Calculated properties

formula, space group, case, theory, remark, result, measured
SrAg2PbS4, I-42m, +1.5% uniaxial strain along [100], PBEsol, -, theoretical band gap 0.0 eV, -
L12 Au₃Cu, -, "ε_[111] = -3%, uniaxial", HSE06, without LO-TO splitting, highest zone-center phonon frequency 163 cm⁻¹, -
CsScCdBr6, P312, -, r2SCAN, without LO-TO splitting, highest zone-center phonon frequency 253 cm⁻¹, -
Ag₂LiRhH₆, Fm3̄m, -, PBEsol, -, volume 8 Å³ per atom, -
MgIn₂, P6̄2m, -, r2SCAN, -, volume 24 Å³ per atom, -
Li2BaCaSbAs, C2/m, -, PBEsol, doubtful: it relaxed to a cell whose proportions differ from the given one's by over 8%, mean electron effective mass 0.40 electron masses, -
BaPBiO₆, P312, -, MS-PBEl, -, mean electron effective mass 0.50 electron masses, -
SrPdAuSi₂, I4̄m2, "ε_[110] = +2.4%, uniaxial", vdW-DF2, -, volume 21 Å³ per atom, -
Ti₃Nb₃Ir₂, R32, -, PBEsol, -, resistivity at 300 K 29 μΩ cm, -
CSe2, Cmce, at 1.5 GPa, r2SCAN, -, theoretical band gap 2.1 eV, -
SrClI, P4/nmm, -, LDA, -, theoretical smallest direct gap 3.628 eV, -
HfZrO, P3m1, -, r2SCAN, -, "density of states within about 0.2 eV of the Fermi level 0.247 states/eV per atom; mean Fermi velocity 6.202 10⁵ m/s; Drude plasma energy (mean over directions) 4.229 eV; Drude plasma energy (in the basal plane) 3.528 eV; Drude plasma energy (along c) 5.362 eV; resistivity times mean free path, ρλ (mean over directions) 18.69 10⁻¹⁶ Ω m²", -
BaPdSnSi₂, I4mm, -, SevenNet-l3i5 (machine-learned potential), -, bulk modulus 62 GPa, -
NiAl, Pmmn, -, HSE06, -, theoretical band gap 0.0 eV, "NiAl (CsCl structure, Pm-3m): band gap 0 eV (metallic, no gap)"
EuGe2-type CaSi2, P-3m1, -, PBEsol, -, density of states within about 0.2 eV of the Fermi level 0.199 states/eV per atom; mean Fermi velocity 6.494 10⁵ m/s; shear modulus (Hill average) 33.59 GPa; Young's modulus (Hill average) 85.55 GPa; elastic constant C11 141.1 GPa; elastic constant C12 59.39 GPa, -
Mg₂HgO₃, R3̄m, -, SevenNet-0 (machine-learned potential), -, volume 12 Å³ per atom, -
CsCuClI, Cmcm, -, r2SCAN, -, volume 33 Å³ per atom, -
SnSi₄C₅, I4̄m2, -, optB88-vdW, doubtful, hole mass (harmonic mean over directions) 0.560 m_e, -
Nb3Mo3AgAl, Pmm2, -, PET-OMat-S (machine-learned potential), -, lowest optical phonon at the zone centre (negative if imaginary) 82.38 cm⁻¹, -
LiCaN, P4₂/mmc, -, N12-SX, -, theoretical smallest direct gap 2.402 eV, -
Ba₂PtCu, R3m, -, optPBE-vdW, -, volume 37 Å³ per atom, -
BaRh3B2, P6/mmm, +1% biaxial strain in the (0001) plane, optB88-vdW, -, volume 15 Å³ per atom, -
Ag₂HgSiS₂Se₂, Fmm2, -, r2SCAN, -, lowest optical phonon at the zone centre (negative if imaginary) 11.63 cm⁻¹, -
CuBiZrS₄, Imma, -, M06, -, theoretical smallest direct gap 1.866 eV, -